InClBr2 in Cm, No. 8
functional: rVV10
formation energy from the elements: -1.16 eV per atom